r2SCAN meta-GGA run on amorphous oxide with a metal composition of In:Ga:Zn = 3:1:1, In atom (bonded to 5 O at 2.06 to 2.19 Å), pristine structure from quench run 3 (remark: such values missed their lab check, which had only other elements; a learned potential made the glass) finished: quadrupole coupling constant C_Q of ¹¹⁵In = 90 MHz, EFG asymmetry parameter η = 0.35
r²SCAN+rVV10 run on wurtzite AlN with Sc on 25% of the cation sites, (0001) film at +3% biaxial strain, one quasi-random Al36Sc12N48 cell finished: average Born effective charge of Al perpendicular to the c axis = 2.62 e, average Born effective charge of Al along the c axis = 2.81 e, average Born effective charge of Sc perpendicular to the c axis = 2.95 e, average Born effective charge of Sc along the c axis = 3.37 e, average Born effective charge of N perpendicular to the c axis = -2.70 e, average Born effective charge of N along the c axis = -2.95 e
r²SCAN+rVV10//rev-vdW-DF2 run on Al(N(CH3)2)2Cl adsorbed on Al-terminated θ-CuAl2(001) (remark: the same calculation in rev-vdW-DF2 missed its lab check on binding energies) finished: free energy of adsorption with harmonic vibrational contributions at 200 °C and 10 Pa = -1.45 eV, free energy of adsorption with harmonic vibrational contributions at 300 °C and 10 Pa = -1.13 eV, free energy of adsorption with harmonic vibrational contributions at 400 °C and 10 Pa = -0.81 eV
r²SCAN with HSE06 band edges run on Ta3N5 [Cmcm], interstitial As, with the pure elements as reservoirs (remark: a lower state may be missing; not checked against measurements) finished: formation energy (EF = Eg/2) = 1.35 eV, favored charge state for the Fermi level at the gap center = 3 e
transition-state theory on rev-vdW-DF2//r²SCAN+rVV10 run on clean Cu(111), reaction Ru(dmbd)(CO)3 → Ru(dmbd)(CO)2* + CO* (Ru(dmbd)(CO)3 = tricarbonyl(2,3-dimethylbutadiene)ruthenium) at a full inhibitor layer of ethanol (bound by EtOH → C2H5O* + ½ H2; 4.7 per nm²), 1.48 nm² supercell, gas pressure 10 Pa (remark: not checked against measurements; from a constrained structure, not a true saddle; the inhibitors move aside, over an unknown barrier; the product can fall back, so it assumes a further step that takes 1 s; with estimated vibrations) finished: common logarithm of the net per-site reaction rate in s⁻¹ at 150 °C, competition from other reactions ignored = -28.8, common logarithm of the net per-site reaction rate in s⁻¹ at 250 °C, competition from other reactions ignored = -26.4, common logarithm of the net per-site reaction rate in s⁻¹ at 350 °C, competition from other reactions ignored = -24.8
HSE06 on r²SCAN geometries run on am-InGaZnO4, 24 In atoms, pristine structure from quench run 7 (remark: such values missed their lab check, which had only other elements; a learned potential made the glass) finished: average magnitude of the ¹¹⁵In quadrupole coupling constant C_Q over all In atoms = 213 MHz, average absolute nuclear quadrupole coupling constant (C_Q) of ¹¹⁵In for the 12 sites with 5-fold oxygen coordination = 194 MHz, average absolute nuclear quadrupole coupling constant (C_Q) of ¹¹⁵In for the 10 sites with 6-fold oxygen coordination = 232 MHz
RPBE run on NH adsorbed on a bare RuAl(110) slab, molecular adsorption, coverage 1.00 nm⁻² finished: shortest N(adsorbate)-Ru(surface) bond length = 2.04 Å
RPBE//rev-vdW-DF2 run on overlayer of OH on the Si-terminated hexagonal MoSi2(10-11) surface, periodic surface cell of 1.07 square nanometres (remark: not checked against measurements; the surface itself rearranges) finished: integral formation energy per adsorbate at 3.7 nm⁻², H2O(g)/H2(g) references = -0.72 eV, integral formation energy per adsorbate at 7.5 nm⁻², H2O(g)/H2(g) references = -0.67 eV, integral formation energy per adsorbate at 11.2 nm⁻², H2O(g)/H2(g) references = -0.63 eV, integral formation energy per adsorbate at 13.1 nm⁻², H2O(g)/H2(g) references = -0.58 eV, integral formation energy per adsorbate at 15.0 nm⁻², H2O(g)/H2(g) references = -0.52 eV
r²SCAN+rVV10//rev-vdW-DF2 run on reaction Ni(EtCp)* + H* → Ni* + EtCpH* on Ni-terminated δ-Ni2Si(100) (axes b < a < c), EtCpH: 1-ethylcyclopentadiene (remark: the same calculation in rev-vdW-DF2 missed its lab check; the saddle is only one stage's, and another may be higher; DFT didn't follow the whole path) finished: activation barrier with respect to the separately adsorbed reactants = 0.85 eV
RPBE//r²SCAN+rVV10 run on clean Pt(111), reaction MoCp2H2 → MoH(C5H5)2* + H* (MoCp2H2 = bis(cyclopentadienyl)dihydridomolybdenum), 1.07 nm² periodic slab model (remark: r2SCAN+rVV10 missed its lab check on barriers; its electronic state is in doubt; the adsorbed molecule has a nearly broken bond) finished: activation energy from the adsorbed state = 0.41 eV
PBEsol on r²SCAN geometries run on RuTi [Pm-3m, no. 221], vacancy-mediated W diffusion, on the Ti sublattice, in a pair with one Ti vacancy (remark: the same calculation in r2SCAN missed its lab check) finished: activation energy of diffusion at a fixed vacancy concentration = 3.55 eV
CCSD(T)//PBE0-D3(BJ) run on the gas-phase reaction P(OtBu)3 + H2O → P(OH)(OtBu)2 + tBuOH (remark: not checked against measurements) finished: heat of reaction at 298 K (ΔH, negative if exothermic) = 2.8 kJ mol⁻¹